harmonic transition-state theory on optB88-vdW//rev-vdW-DF2 run on the reaction Ir(cyclo[C(CH2)CHCHCHCH])(cod)* → Ir(cod)* + cyclo[C(CH2)CHCHCHCH]* on Ir(111), cod: 1,5-cyclooctadiene (remark: the same calculation in rev-vdW-DF2 missed its lab check on barriers) finished: 200 °C forward rate constant, log10(k/s⁻¹) = 9.4, 300 °C forward rate constant, log10(k/s⁻¹) = 10.2, 400 °C forward rate constant, log10(k/s⁻¹) = 10.7, log10 of the reverse rate constant in s⁻¹ at 300 °C, per site at unit coverages = 4.6